Calculated properties

1. α-Al2O3 (R-3c), Fe on Al's site, charge -1, spin 2, about C1 symmetry, nucleus: O with 3 Al at 1.80 to 1.91 Å and 1 Fe at 2.01 Å, 2.01 Å from the atom with the most spin: HSE06 p-orbital spin population in the atom's PAW sphere 0.029 electrons
2. 2H-WS2 (P63/mmc) with Ta on 3.12% of the W sites (5.7×10²⁰ cm⁻³), bulk layered crystal, periodic array of neutral dopants, at the undoped r2SCAN+rVV10 lattice, no spin-orbit coupling: TASK on r2SCAN+rVV10 geometries (remark: not checked against measurements) VBM position above E_F in the charged, jellium-compensated undoped cell with the same hole count 0.371 eV
3. F/Si(100) at a coverage of 6.8 nm⁻² (substrate initially bare with p(2×2) buckled dimers), recoil ejection of SiF from the surface, recoil group: whole SiF, direction: outward normal, Si-Si bonds to surface: 3, depth of group's Si below highest atom: 1.51 Å, cell: 1.18 nm², temperature: 0 K: r2SCAN+rVV10 on r2SCAN geometries (remark: the same calculation in r2SCAN missed its lab check on differences between elements' cohesive energies) unrelaxed removal energy of neutral SiF (all atoms fixed) 6.45 eV
4. baddeleyite (zirconium(IV) oxide), Ba dopant on a Zr site: HSE06 (remark: the carriers may be the host's own; a charge may not be stable) most positive stable charge state 2 e
5. short-circuited MoN(0001)/ZrO2(001)/MoN(0001) capacitor with a polar Pca2_1 film and N-terminated electrodes, 8 cation planes thick, NiAs-type MoN strained to fit the film, abrupt single-domain model, polarization counted from cubic fluorite, at the interface that the polarization points toward: r2SCAN+rVV10 (remark: not checked against measurements; the electrode is strained by up to 7.6%; an electrode reconstructed; the film reconstructed here) areal density of O(film)–N(electrode) contacts 3.8 per nm², shortest distance from a film oxygen atom to an electrode nitrogen atom 1.42 Å, ⟨d⟩ of O(film)–N(electrode) contacts 1.42 Å, areal density of Zr(film)–N(electrode) contacts 22.5 per nm², shortest distance from a film zirconium atom to an electrode nitrogen atom 2.16 Å, ⟨d⟩ of Zr(film)–N(electrode) contacts 2.44 Å
6. β-trisilicon tetranitride, defect pair of a N vacancy and a Ti dopant on a Si site, charge 0, spin 1/2, on the N site with 3 Si at a mean 1.73 Å, about Cs symmetry, nucleus: Si with 4 N at 1.70 to 1.75 Å, 2.96 Å from the atom with the most spin, mean of 2 alike: PBEsol on HSE06 geometries spin density integrated over the atom's Voronoi cell 0.004 electrons
7. pristine (0001) facet of Co, ordered monolayer of the thiol C2H6S (R-SH → RS* + ½ H2, R = ethyl), packing density 4.76 molecules/nm², 1 per supercell: r2SCAN+rVV10 on rev-vdW-DF2 geometries (remark: this kind of calculation missed its lab check; such changes were mostly too negative) WF shift vs. uncoated substrate -2.12 eV
8. O vacancy in a-In2O3, O site coordinated to 3 In, mean of 12 sites: HSE06 (remark: a learned potential made the glass; not checked against measurements) lowest single-hop barrier, charge +2, vacancy moving 0.69 eV
9. bare Rh(111), Cl atom (bonded to Si) of intact adsorbed SiCl4, coverage 1.01 per nm²: r2SCAN+rVV10 (remark: at best metastable, as a reacted form is lower) Cl–Si bond length 2.02 Å, height z (z = 0 at the top heavy atom of the adsorbate-free surface) 5.5 Å
10. gas-phase DEA pathway from BF(NH3) to F plus a B(NH3)⁻ ion consisting of weakly bound subunits: PBE0-D3(BJ)//ωB97X-D3(BJ) (remark: not checked against measurements) thermodynamic energy threshold E_thr at 0 K 3.56 eV
11. H interstitial in amorphous InGaZnO4 (cooling rate 3 K/ps), N = 168 atoms, sample 7: r2SCAN + transition-state theory (remark: a learned potential made the glass; the activation energy is too high, to judge by measurements) activation energy of the defect diffusion coefficient, charge +1, 100–400 °C 1.01 eV, log10 of the pre-exponential factor of the diffusion coefficient in cm²/s, q = +1, from 100 to 400 °C -1.1
12. 180° (010) wall between ferroelectric domains of Pca21 orthorhombic HfO2, with the tetragonal pattern reversed and the polar layers in register, which is locally Pbca: r²SCAN (remark: not checked against measurements) σ_DW -27.4 mJ/m², wall-migration energy barrier for a single step of the entire wall, with O moving across the cation plane 245.9 mJ/m², change in polarization across the wall, with oxygen crossing the cation plane 138.7 μC/cm²
13. Si segregant at the Ti-terminated Cu(111)/TiN(111) coincidence interface, solute on the most compressed Cu site, one per 0.66 nm², 4:3 cell match, 30° rotation, TiN strain -2.4% and -2.4%: r²SCAN (remark: not checked against measurements; an idealized interface, with no sites tried inside the TiN) ΔE_seg (bulk Cu substitutional reference, negative = exothermic segregation) -0.04 eV
14. Si–N bond cleavage by HF together with H3O⁺ in the silicon nitride cluster model Si(NHSiH3)2(OH)-NHSiH3 in aqueous solution, explicit solvation by 3 extra waters, 1 molar etchant in preassociated form, associative channel, distinct from the lowest channel identified: ωB97M-V/C-PCM//B3LYP-D4 (remark: this method missed its lab check; ωB97M-V's Si-N barriers are far below those from measured etch rates) maximum Gibbs energy rise from the reactants or any minimum to a later transition state at 25 °C 25.0 kJ/mol
15. polar orthorhombic (Pca21) ZrO2 with La on 6.25% of the cation sites and compensating vacancies on 1.56% of the O sites, (111) film at +1% biaxial strain, one quasi-random Zr30La2O63 cell: r2SCAN+rVV10 density ρ 5.972 g/cm3, effective polar optical phonon frequency 280 cm^-1
16. wurtzite gallium mononitride (P6_3mc), Zr dopant on a Ga site, defects of charge +1 at 1 × 10²⁰ cm⁻³, no scattering by free electrons or holes: r2SCAN + T-matrix and Boltzmann transport (remark: this method missed its lab check on dopants that give free carriers) average phonon-defect scattering rate at 1 THz due to the mass difference only 0.0044 ns⁻¹, average phonon-defect scattering rate at 1.5 THz due to the mass difference only 0.024 ns⁻¹, average phonon-defect scattering rate at 2 THz due to the mass difference only 0.085 ns⁻¹, average phonon-defect scattering rate at 3 THz due to the mass difference only 0.64 ns⁻¹, average phonon-defect scattering rate at 4 THz due to the mass difference only 4.9 ns⁻¹, average phonon-defect scattering rate at 6 THz due to the mass difference only 8.3 ns⁻¹
17. w-AlN:Y with Y at 16.7% of cation sites, (0001) film, 0% biaxial strain, Al40Y8N48 SQS cell, homogeneous polarization switching via the h-BN-like structure: r2SCAN+rVV10 transition-state cell volume normalised by the number of cation sites 21.01 Å3, c/a ratio at the saddle point 1.448, computed electronic band gap (at the transition state) 2.59 eV
18. the gas-phase dissociation Fe(PF3)3⁻ → Fe(PF3)2⁻ + PF3: ωB97M-V//ωB97X-D3(BJ) (remark: not checked against measurements; a ground state's spin is unsure) E_diss at 0 K 1.89 eV
19. c-boron nitride, C dopant on a B site, uncharged, spin moment 1 μ_B per defect, 1e20 defects per cm³, 300 K, single-mode relaxation time approximation: r2SCAN + T-matrix and Boltzmann transport (remark: this method missed its lab check; leaves out scattering by the defect's spin or reorientation) phonon frequency f_50 at 50% of the accumulated κ_ph 8.6 THz, mean free path below which phonons carry 50% of the heat 350 nm
20. hydrogenated amorphous silicon nitride (SiN:H) with 20% H (modelled as Si44N62H26), one NH3 molecule, at one cell's bottleneck, in a ring of 6 Si and 6 N atoms, centred 0.63 Å from the nearest atom of the undisturbed glass, closest contact H to N 1.76 Å, at the transition state: r2SCAN+rVV10 (remark: the glass is a bond-switching model; for the intact gas, which may also react with the glass) net Bader charge on the molecule -0.07 e, length of the molecule's longest bond 1.036 Å, maximum host-atom displacement 1.56 Å, energy cost of deforming the glass 2.65 eV
21. gas-phase reaction MoOCl4 + Si(OH)(OSiH3)3 → MoO(OSi(OSiH3)3)Cl3 + HCl, second reactant: a molecular model of a lone silanol; surface modeled: silica: ωB97M-V//ωB97X-D3(BJ) Eckart tunneling coefficient of the highest-lying transition state at 100 °C 1.3, Eckart tunneling coefficient of the highest-lying transition state at 200 °C 1.2, Eckart tunneling coefficient of the highest-lying transition state at 300 °C 1.1, Eckart tunneling coefficient of the highest-lying transition state at 400 °C 1.1
22. gaseous AlCl3(OH2), name: aquatrichloroaluminium: r2SCAN-D4//ωB97X-D3(BJ) (remark: not checked against measurements) vertical IP 10.42 eV, adiabatic IP 10.13 eV, vertical electron affinity 0.30 eV, adiabatic electron affinity EA_ad (anion fragments into a weakly bound complex) 0.90 eV, vertical detachment energy of the anion (weakly bound fragments) 5.56 eV
23. hydrolysis of the Zr–O bond in the ZrO2 cluster model Zr(OH)2F-OZr(OH)3 by H2O in aqueous solution, 3 extra explicit H2O, pure water, hydrolysis reaction: ωB97M-V/C-PCM//B3LYP-D4 (remark: this method missed its lab check; the change with temperature is unreliable; the metal has fewer neighbors than in many solids, so may react far more easily than its film; the metal may hold too few waters; ωB97M-V's barriers on metals are below measured ones; forms with a further bridge, which can be much lower, were left out) base-10 logarithm of the per-bond Eyring rate (s⁻¹) in neat water at 80 °C 2.1, base-10 logarithm of the per-bond Eyring rate (s⁻¹) in neat water at 160 °C 3.9
24. Σ19 (331)[1-10] symmetric tilt grain boundary in L12 Al3Sc: r²SCAN (remark: not checked against measurements) GBE 1.101 J/m^2, excess volume per unit area 0.43 Å